Measurements on Ar (Fm-3m) find a shear modulus of 1 GPa (solid, 76.8 K, Hill average of single-crystal elastic constants), a Young's modulus of 3.5 GPa (solid, 0 K), a C11 of 4.39 GPa (solid, single crystal, extrapolated to 0 K), a C12 of 1.37 GPa (solid, single crystal, 80 K) and a C44 of 0.98 GPa (solid, single crystal, 80 K). At the rVV10 level, fcc Ar in Fm-3m shows a polycrystalline shear modulus in the Voigt-Reuss-Hill approximation of 2.35 GPa, a VRH Young's modulus of 6.02 GPa, a C11 of 6.35 GPa, a C12 of 3.79 GPa and a C44 of 3.52 GPa.
At the SevenNet-0 (machine-learned potential) level, Zn2Cd3Se3Te2 in R3m, #160 shows a polycrystalline shear modulus in the Voigt-Reuss-Hill approximation of 13.14 GPa, a VRH Young's modulus of 35.70 GPa, a C11 of 61.77 GPa, a C12 of 32.10 GPa, a C13 of 30.03 GPa and a C33 of 69.53 GPa.
According to r2SCAN+rVV10, FeGe2C6P6 in P-3, #147 (on the lattice of FePb2C6P6) has a polycrystalline shear modulus in the Voigt-Reuss-Hill approximation of 7.44 GPa, a VRH Young's modulus of 8.94 GPa, a C11 of 15.42 GPa, a C12 of -6.98 GPa and a C13 of -2.19 GPa.
At the PET-OMat-S (machine-learned potential) level, BaNiBi2 in Cmcm shows a polycrystalline shear modulus in the Voigt-Reuss-Hill approximation of 14.78 GPa, a VRH Young's modulus of 39.94 GPa, a Poisson's ratio (Hill) of 0.352, a vL (polycrystal) of 2.737 km s⁻¹, a speed of sound (shear waves, polycrystal) of 1.309 km s⁻¹ and a Debye temperature ΘD from the average sound velocity of 141.7 K.
At the PET-MAD-S 1.6 (machine-learned potential) level, Hf3NbC2Si2 in P-6m2, #187 shows a polycrystalline shear modulus in the Voigt-Reuss-Hill approximation of 92.27 GPa, a VRH Young's modulus of 232.1 GPa, a frequency of the highest optical mode at Γ in the computed cell of 581.6 1/cm, a relative energy vs. P3m1 ordering of -6.487 meV atom⁻¹, a Poisson's ratio (Hill) of 0.258 and a vL (polycrystal) of 5.385 km s⁻¹.
At the SevenNet-l3i5 (machine-learned potential) level, PbAgTeF in P4/nmm, #129 shows a polycrystalline shear modulus in the Voigt-Reuss-Hill approximation of 4.46 GPa, a VRH Young's modulus of 12.92 GPa, a C11 of 65.58 GPa, a C12 of 26.14 GPa, a C13 of 35.93 GPa and a C33 of 54.18 GPa.
At the EAM (force field) level, ZrAu3 in Pmmn (remark: doubtful: it relaxed to a cell whose proportions differ from the given one's by over 8%) shows a polycrystalline shear modulus in the Voigt-Reuss-Hill approximation of 18.52 GPa, a VRH Young's modulus of 53.21 GPa, a Poisson's ratio (Hill) of 0.436, a vL (polycrystal) of 3.332 km s⁻¹, a speed of sound (shear waves, polycrystal) of 1.121 km s⁻¹ and a Debye temperature ΘD from the average sound velocity of 141.8 K.
At the SevenNet-l3i5 (machine-learned potential) level, CsAlS2 in C2/c, #15 shows a polycrystalline shear modulus in the Voigt-Reuss-Hill approximation of 6.04 GPa, a VRH Young's modulus of 15.54 GPa, a Poisson's ratio (Hill) of 0.288, a vL (polycrystal) of 2.670 km s⁻¹, a speed of sound (shear waves, polycrystal) of 1.458 km s⁻¹ and a Debye temperature ΘD from the average sound velocity of 151.3 K.